Simulation summary

HfSi2N4 in R3m, on the lattice of GeSi2N4; LDA; calculated band gap 2.1 eV
orthorhombic ScPb₂NbO₆ in No. 38; GGA-PBEsol; density 7.848 g/cm³; mean distance to the nearest neighbour 2.031 Å; lattice constant a 8.033 Å; lattice constant b 5.794 Å; lattice constant c 5.894 Å; mean distance from the Sc site to its 6 nearest neighbours 2.093 Å
In2AlAsSb2 in P3m1; r2SCAN+D3(BJ); volume 30 Å³/atom
tetragonal iron telluride in No. 129; WC (remark: doubtful: it includes the strain energy of another functional's geometry); energy relative to the P63/mmc structure -6.56 meV/atom